Simulation summary

freestanding (100)-oriented HfO2 thin film 2 cation layers thick, cut from the ferroelectric orthorhombic Pca2_1 phase, polar c axis, optimized in-plane lattice constants, as-cut surface areas used, unpassivated by r2SCAN+rVV10 (remark: this method missed its lab check; the film left that phase as it relaxed, and what it became depends on the search) -> relative change in interlayer spacing from the bulk value for cation layers 1 and 2 (layer 1 at the surface, mean of the two faces) -8.6 %